MACE-MPA-0 (machine-learned potential) gives CoB (I41/amd) (-0.5% biaxial strain in the (001) plane) an E_strain of 0.521 meV atom⁻¹ and an average in-plane normal stress (+ tensile, − compressive) of -2.128 GPa. PET-OMat-S (machine-learned potential) gives Al2GaPAs2 (Imm2) (shear strain of +2.25% between the [100] and [001] directions) an E_strain of 1.972 meV atom⁻¹ and a shear stress σs of 1.226 GPa. DFT (PBEsol) gives cubic CsPbCl3 (Pm-3m) ((001) biaxial strain, ε∥ = -3%, ε⊥ = 0) an E_strain of 16.53 meV atom⁻¹ and an average in-plane normal stress (+ tensile, − compressive) of -2.496 GPa. HSE06 hybrid DFT predicts that MnCo4Te6 (R-3) (biaxially strained by -3% in the (0001) plane) (remark: not the ground state; doubtful) has an E_strain of 8.425 meV atom⁻¹ and an average in-plane normal stress (+ tensile, − compressive) of -1.581 GPa. DFT (PBEsol) gives ReAu3Cu (C2/c) (biaxially strained by -1% in the (100) plane) (remark: doubtful) an E_strain of 3.264 meV atom⁻¹. r2SCAN meta-GGA predicts that Zr4N2O5 (I4cm) (biaxially strained by -1% in the (110) plane) has an E_strain of 3.067 meV atom⁻¹ and an average in-plane normal stress (+ tensile, − compressive) of -4.086 GPa. rigid-ion Morse (force field) predicts that Ba3Sc4O9 (R-3) (biaxially strained by -3% in the (0001) plane) has an E_strain of 25.83 meV atom⁻¹ and an average in-plane normal stress (+ tensile, − compressive) of -9.908 GPa. rev-vdW-DF2 gives C6N4 (P21/c) (biaxially strained by -0.8% in the (010) plane) an E_strain of 0.290 meV atom⁻¹ and an average in-plane normal stress (+ tensile, − compressive) of -0.152 GPa. DFT (PBEsol) predicts that Sc2PdSi2 (C2/m) (+1.2% axial strain in the [001] direction) has an E_strain of 1.199 meV atom⁻¹ and a uniaxial stress (tension positive) of 1.900 GPa. SevenNet-0 (machine-learned potential) gives La5As4Bi (I4/mmm) (-3% axial strain in the [110] direction) an E_strain of 11.14 meV atom⁻¹ and a uniaxial stress (tension positive) of -4.026 GPa. CHGNet 0.3.0 (machine-learned potential) predicts that Hf3Fe (Cmcm) (biaxially strained by +2% in the (001) plane) (remark: doubtful: it relaxed to a cell whose proportions differ from the given one's by over 8%) has an E_strain of 3.215 meV atom⁻¹ and an average in-plane normal stress (+ tensile, − compressive) of 1.544 GPa. DFT (PBEsol) predicts that CsCuBr3 (I4/mmm) (+0.8% uniaxial strain along [001]) has an E_strain of 0.105 meV atom⁻¹ and a uniaxial stress (tension positive) of 0.196 GPa.